Computed values

Formula	Symmetry	System	Functional	Remark	Substitution energy E_sub [eV]
Hf2TiSe4Te2	No. 12	Hf-site Sb, 1 of 6 replaced	rev-vdW-DF2	doubtful: it includes the strain energy of another functional's geometry	3.6
magnesium indium oxide	No. 74	In-site Cd (6-fold site), 1 of 8 replaced	OFR2	doubtful: it includes the strain energy of another functional's geometry	3.0
BaIr2RhGa4	No. 166	Ir-site Ni, 1 of 8 replaced	DFT-PBEsol	-	0.2
Cd3HgTe4	No. 38	Hg-site Ag, 1 of 4 replaced	PET-OMAD-S (machine-learned potential)	-	0.5
LiFeO3	No. 1	Fe-site Co (site 2 of 2), 1 of 6 replaced	DFT (r2SCAN)	not the ground state	1.6
WPO5	No. 15	P-site Sb, 1 of 4 replaced	hybrid DFT (HSE06)	-	3.0
CrSnS2	No. 2	S-site N, 1 of 16 replaced	DFT (LDA)	doubtful: it includes the strain energy of another functional's geometry	0.2
La2CuGa4Al3	No. 21	Al-site In (5-fold site), 1 of 9 replaced	PET-OMat-S (machine-learned potential)	-	0.4